PBEsol gives the V_Ir^0 defect in tetragonal K4IrO4 (potassium iridium oxide) (I4/m) (36 atoms/cell) (remark: doubtful: the moment doesn't fit the electron count, so bands are partly filled on this k-mesh) a net spin moment of the cell of 7.536 μB and a largest spin moment on one atom of 0.685 μB.
PBEsol gives C substituting for N (next to 4 Hf and 2 Ti) in Hf2Ti2VN5 (I4mm) (20% C) (remark: doubtful) a net spin moment of the cell of 0.380 μB and a largest spin moment on one atom of 0.343 μB.
PBE predicts that the N_O defect in calcite-type GaBO3 (R-3c) (4.17% N substitution) has a net spin moment of the cell of 1 μB and a largest spin moment on one atom of 0.432 μB.
WC predicts that the N_O defect (1-fold site) in orthorhombic CdSeO3 (Pnma) (4.17% N substitution) has a net spin moment of the cell of 1 μB and a largest spin moment on one atom of 0.684 μB.
PBEsol gives the Ga_Ge defect in a sheet of GeSb2Te4 (1 of 4 replaced) (remark: doubtful) a net spin moment of the cell of 0.190 μB and a largest spin moment on one atom of 0.028 μB.
LDA predicts that the V_Sn^0 defect (site 2 of 2) in tetragonal Sn3Si4Ge7 (I-4m2) (28 atoms/cell) (remark: doubtful) has a net spin moment of the cell of 0.000 μB.
WC gives In substituting for Hg in AgCuHgI4 (P222) (1 in 4) (remark: doubtful) a net spin moment of the cell of 0.447 μB and a largest spin moment on one atom of 0.072 μB.
LDA predicts that Si substituting for Al in Al2PSb (P-4m2) (1 in 16) (remark: doubtful) has a net spin moment of the cell of 0.071 μB and a largest spin moment on one atom of 0.010 μB.